We ran PBE on the (10-10) surface of GaAl2Li3O6 (space group No. 157) (thickness t = 9.3 Å) and found that its ionization potential (IP) is 5.89 eV.
When Al4P3Sb (space group No. 8) is calculated with r²SCAN, the volumetric mass density is 2.973 g/cm^3, the mean nearest-neighbour distance is 2.400 Å and the mean Sb–neighbor distance (4 nearest neighbors) is 2.581 Å.
When the (001) surface of Au3Cd2 (space group C2/m) (9.5 Å film) is calculated with PBE, the calculated VBM–CBM gap is 0.00 eV.
When the (111) surface of antifluorite Na2O (thickness t = 9.6 Å) is calculated with MACE-MPA-0 (machine-learned potential), the surface formation energy is 0.30 J m-2.
We ran PBEsol on Mo substituting for Nb in Hf3Nb2Al3 (space group P63/mcm) (1 in 8) and found that its DOS within ~0.4 eV of EF is 0.698 states/eV per atom.
We ran PBE on the (110) surface of Sn4Cu (space group No. 68) (thickness t = 5.6 Å) and found that its electron work function is 4.35 eV.
We ran PBE on the (11-20) surface of TaTiHfN3 (space group No. 156) (thickness t = 9.2 Å) and found that its DOS within ~0.2 eV of EF is 0.477 states/eV per atom.
When the (11-20) surface of Zn3CdS4 (space group No. 156) (thickness t = 7.8 Å) is calculated with PBE, the electron affinity χ is 3.91 eV.
When Sb substituting for W in NbWS2Se2 (space group P-6m2) (25% Sb) is calculated with r²SCAN+rVV10 (remark: doubtful), the DOS within ~0.4 eV of EF is 0.510 states/eV per atom.
We ran PBE on TiHfN2 (space group No. 123) (remark: doubtful: it includes the strain energy of another functional's geometry) and found that its enthalpy of formation is -1.62 eV atom⁻¹.
When a neutral oxygen interstitial in MnGeO3 (space group No. 161) (40 atoms per supercell) is calculated with PBE, the calculated highest occupied to lowest unoccupied eigenvalue gap is 0.000 eV.
We ran revPBE on the (001) surface of GeSi3 (space group No. 10) (H-terminated 6.7 Å slab) and found that its electron affinity χ is 3.51 eV.
When a 2D sheet of GaNiS2Br2 (space group No. 25) (1L nanosheet) is calculated with rVV10 (remark: doubtful), the electron work function is 5.82 eV.
When ZrHf4S10 (space group No. 12) is calculated with MACE-MPA-0+D3(BJ) (machine-learned potential), the K0 is 46 GPa.
When Nb substituting for Ta (site 2 of 2) in LaYTa2O8 (space group C2) (1 in 8) is calculated with PBEsol, the a-axis length is 7.064 Å, the length of lattice vector b is 11.13 Å, the c lattice constant is 5.089 Å, the average distance from the dopant site to its 4 nearest neighbors is 1.896 Å and the lattice volume change on a per-atom basis is 0.039 %.
When a neutral vacant scandium site in HfScSi (space group No. 194) (36 atoms per supercell) is calculated with PBE, the DOS within ~0.4 eV of EF is 0.830 states/eV per atom.
We ran MACE-MPA-0 (machine-learned potential) on B3N2P (space group No. 8) (remark: doubtful) and found that its K0 is 90 GPa.
When a neutral mercury-on-zinc antisite defect in Zn3Hg3Se3Te2S (space group No. 157) (36-atom cell, chemical potentials of the pure elements) is calculated with PBE, the formation energy E_f is 0.85 eV.
When zinc replacing lithium in rocksalt LiCl (1 in every 27 substituted) is calculated with PBE0, the calculated widest gap in the density of states around EF is 4.176 eV, the calculated highest occupied to lowest unoccupied eigenvalue gap is 2.154 eV, the net spin magnetic moment per cell is 1 Bohr magnetons and the highest spin moment of any atom is 0.421 Bohr magnetons. As measured, undoped LiCl (NaCl structure, Fm-3m) has a band gap of 9.4 eV.
We ran r²SCAN on the (101) surface of FeZr2 (space group No. 140) (thickness t = 10.4 Å) and found that its surface formation energy is 1.93 J m-2.
When Au2BrCl (space group No. 119) is calculated with HSE06 (remark: doubtful: it includes the strain energy of another functional's geometry), the E_mix (ref. AuCl and AuBr, both I41/amd) is 1.158 meV per atom.
We ran PBE on the (11-20) surface of GeSi4C (space group No. 156) (thickness t = 3.6 Å) and found that its electron affinity χ is 4.26 eV.
We ran PBEsol on α-LiFeO2-type InLiO2 (at a (001) biaxial strain of +1.2%) and found that its a-axis length is 4.391 Å and its c lattice constant is 9.106 Å. Measurements on unstrained InLiO2 (tetragonal α-LiFeO2 structure, I41/amd) find a = 4.3, c = 9.32 Å.
When a 2D sheet of BN (space group No. 187) (2-layer-thick film) is calculated with LDA, the cleaving energy is 0.16 J m-2.
We ran r²SCAN on a 2D sheet of NbMoS4 and found that its electron work function is 6.20 eV.
When the (100) surface of NiCo2Si6 (space group No. 71) (thickness t = 3.8 Å) is calculated with PBE, the DOS within ~0.2 eV of EF is 0.529 states/eV per atom.
When the (100) surface of Mo5W (space group No. 12) (thickness t = 7.7 Å) is calculated with r²SCAN, the DOS within ~0.2 eV of EF is 0.901 states/eV per atom.
We ran PET-OMat-S (machine-learned potential) on the (111) surface of Cu2Ni (space group No. 225) (thickness t = 9.5 Å) and found that its surface formation energy is 1.18 J m-2.
When the (10-10) surface of Al5Mo (space group No. 182) (thickness t = 12.8 Å) is calculated with PBE, the DOS within ~0.2 eV of EF is 0.354 states/eV per atom.
When a neutral vacant silicon site (site 2 of 3) in Ge3Si3N8 (space group No. 6) (28-atom cell, chemical potentials of the pure elements) is calculated with r²SCAN (remark: doubtful: it includes the strain energy of another functional's geometry), the formation energy E_f is 11.56 eV.
We ran revPBE on the (110) surface of bcc Nb (thickness t = 11.7 Å) and found that its DOS within ~0.2 eV of EF is 1.432 states/eV per atom.
We ran rev-vdW-DF2 on a 2D sheet of PbSe (space group No. 63) (1L nanosheet) and found that its calculated VBM–CBM gap is 1.36 eV. Experimentally, bulk PbSe (phase not stated) has a band gap of 0.26 eV (300 K, thermal band gap).